| formula | space group | theory | G_VRH [GPa] | modulus of elasticity (Hill average) [GPa] | Poisson's ratio (Voigt–Reuss–Hill average) | longitudinal wave speed c_L in a polycrystal [km s⁻¹] | S-wave velocity of the polycrystalline material [km s⁻¹] | Debye characteristic temperature from elastic data [K] |
|---|---|---|---|---|---|---|---|---|
| ordered Ba2Mg0.5Zn0.5As2 | No. 23 | PET-OMat-S (machine-learned potential) | 17.79 | 45.81 | 0.287 | 3.502 | 1.914 | 199.9 |
| IrNi4Si10 | No. 71 | PET-OMat-S (machine-learned potential) | 41.01 | 113.2 | 0.381 | 6.115 | 2.684 | 376.4 |